Simulation summary

C [Immm]; AMSET without the carriers' screening of phonons (r2SCAN's bands fitted to HSE06's, with spin-orbit coupling); mobility with 10¹⁹ holes per cm³ at 900 K by AMSET 10 cm²/(V s)
chalcopyrite zinc silicon arsenide [I-42d, #122]; AMSET without the carriers' screening of phonons (r2SCAN's bands fitted to HSE06's, with spin-orbit coupling); mobility with 10¹⁹ holes per cm³ at 900 K by AMSET 51 cm²/(V s)